DFT results

Compound  Symmetry  Functional  Bare intraband plasma frequency ħω_p [eV]  Unscreened plasma energy (minimum over polarisation directions) [eV]  Lowest plasmon frequency [eV]  Quasi-static Q_LSPR (−ε1/ε2) at 633 nm  Solar absorptivity of the opaque material [%]  Visible light transmittance of a 10 nm film [%]
Ca2LaSi6  P6/mmm  DFT-r2SCAN  5.13  3.28  14.32  1.7  33  50